First-principles data

When La2FeAlO6 (space group P4/mmm) is calculated with PBE+U (remark: doubtful), the net magnetic moment μ is 0.50 μB/atom.
When In2TeSe (space group P6_3mc) is calculated with PET-OMAD-S+D3(BJ) (machine-learned potential), the mean atomic volume is 30.2 A^3/atom.
When PtSi (space group P2_13) is calculated with DFT-PBE, the frequency of the lowest Γ-point optical mode (negative values denote imaginary frequencies) is 51.24 1/cm.
We ran GLLB-SC on K2GeAs2 (space group Ibam) (biaxial ε∥ = +3%, (001) plane) (remark: doubtful) and found that its CBM effective mass is 1.31 m_0.
When BN (space group Fmm2) is calculated with r²SCANh, the calculated band-gap energy is 4.69 eV. In the lab, BN (h-BN, P63/mmc) shows a band gap of 5.9 eV (approximate).
We ran DFT-PBEsol on antiperovskite La3InN (space group Pm-3m) (biaxial ε∥ = +1.2%, (001) plane) and found that its density ρ is 6.854 g/cc, its average nearest-neighbor distance ⟨dNN⟩ is 2.750 Å, its min. In–1NN distance is 3.592 Å, its longest In–X distance (X = first-shell neighbor) is 3.624 Å and its perpendicular strain ε⊥ along the (001) normal is -0.597 %. Experiment gives unstrained La3InN (cubic, Pm-3m) a density of 6.821 g/cm³ (calculated from X-ray lattice parameter).
When GeSi3 (space group P-4m2) ((100) biaxial strain, ε∥ = +3%, ε⊥ = 0) is calculated with DFT-PBE, the energy relative to the unstrained structure is 22.95 meV per atom and the average in-plane stress (tensile positive) is 5.410 GPa.
When SnSeTe (space group R3m) (on the lattice of MoSeTe) is calculated with rev-vdW-DF2, the density of electronic states g(E) within roughly 0.2 eV on either side of the Fermi level is 0.647 states/eV per atom and the avg. Fermi velocity vF is 7.200 10⁵ m/s.
When SnGe2N4 (space group P2_1/m) is calculated with DFT-r2SCAN, the lattice constant a is 8.271 Å, the length of lattice vector b is 3.191 Å, the c is 8.345 Å, the density ρ is 5.522 g/cc, the average nearest-neighbor distance ⟨dNN⟩ is 1.864 Å and the cell angle beta (conventional cell) is 119.1 degrees.
We ran rSCAN on PbCdSe2 (space group P3m1) and found that its mean atomic volume is 33.8 A^3/atom.
When AlB3N4 (space group Imm2) (at 6 gigapascals) is calculated with PBE+D3(BJ) (remark: doubtful), the hole conductivity effective mass (directional harmonic mean) is 1.112 m_0.
When V3CB2 (space group Amm2) is calculated with PET-OMAD-S (machine-learned potential), the bulk modulus is 245 GPa.
We ran vdW-DF-cx on ReSSe (space group P-3m1) and found that its frequency of the lowest Γ-point optical mode (negative values denote imaginary frequencies) is 25.90 1/cm.
We ran SevenNet-l3i5 (machine-learned potential) on ZnAuAlO4 (space group R3m) and found that its mean atomic volume is 11.7 A^3/atom.
When Cs2InSbBr6 (space group Fm-3m) is calculated with DFT-PBE, the bulk modulus is 20 GPa.
When Sr2ZrTiO6 (space group P4/mbm) is calculated with RPBE+U (remark: doubtful), the hole conductivity effective mass (directional harmonic mean) is 1.800 m_0.
When Nb3HfO8 (space group C222) is calculated with BLYP (remark: doubtful), the density of electronic states g(E) within roughly 0.4 eV on either side of the Fermi level is 0.397 states/eV per atom.
When gamma-TiAl (space group P4/mmm) is calculated with EAM (force field), the mean atomic volume is 17.4 A^3/atom.
We ran PET-OMat-S (machine-learned potential) on Fe2CoPd (space group R-3m) and found that its frequency of the lowest Γ-point optical mode (negative values denote imaginary frequencies) is 66.86 1/cm.
When SrCaTi2O6 (space group Cmmm) (at the lattice parameters of SrCaZr2O6) is calculated with DFT-r2SCAN, the CBM effective mass is 0.71 m_0.
When PbSiC2 (space group P-4m2) is calculated with PET-OMAD-S (machine-learned potential), the formation energy from the elements is 0.76 eV per atom.
When Ga3Al (space group P-6m2) is calculated with DFT-PBE, the density ρ is 5.342 g/cc, the average nearest-neighbor distance ⟨dNN⟩ is 2.903 Å, the lattice constant a is 2.903 Å, the c is 10.06 Å and the mean distance d_avg of the 12 nearest atoms from the Ga site is 2.971 Å.
When AlWMo (space group Imm2) (at 16 gigapascals) is calculated with PBE+rVV10L, the density of electronic states g(E) within roughly 0.2 eV on either side of the Fermi level is 0.597 states/eV per atom and the avg. Fermi velocity vF is 5.118 10⁵ m/s.
When Li2TaNbO6 (space group Cm) is calculated with DFT-PBE (remark: doubtful), the CBM effective mass is 0.88 m_0.